First-principles data

| Crystal | Case | Functional | Remark | Result |
|---|---|---|---|---|
| reaction Hf(N(CH3)2)2(NH2)* → Hf(N(CH3)2)(NH2)* + N(CH3)2* on Hf/N-terminated HfN(100) | - | r2SCAN+rVV10//rev-vdW-DF2 | the same calculation in rev-vdW-DF2 missed its lab check; the program warned about an electronic state | activation energy from the adsorbed reactant 0.91 eV |
| F⁻ + NbOF⁺ ion-pair channel of gas-phase NbOF2 under electron impact | - | CCSD(T)//ωB97X-D3(BJ) | not checked against measurements; some of this molecule's thresholds have a large triples correction | reaction threshold energy from thermochemistry at 0 K 11.06 eV |
| gas-phase reaction In(NH2)2(NMe2) → In(NH2)2 + NMe2 | - | r2SCAN-D4//PBE0-D3(BJ) | not checked against measurements | bond dissociation enthalpy, ΔH_298 204.1 kJ/mol |
| NH2/H-terminated AlN(10-10) (one NH2 on each surface Al, one H on each surface N) | band of the Al-N stretch of NH bonded to Al and Hf (mixed with the motion of the slab's own bonds; one mode per cell) at the reacting site after the step N-H* + Hf(NEtMe)4 → N-Hf(NEtMe)3* + HNEtMe, supercell cross-section 0.9 nm² | rev-vdW-DF2 | the product may have lower forms | harmonic frequency ω 783 cm⁻¹ |